When CsKCd2As2 (P-3m1) is calculated with PBEsol, the Voigt–Reuss–Hill shear modulus is 17.36 GPa, the VRH Young's modulus is 43.14 GPa, the second-order elastic constant C11 is 78.82 GPa, the second-order elastic constant C12 is 32.80 GPa, the second-order elastic constant C13 is 9.24 GPa and the second-order elastic constant C33 is 30.09 GPa.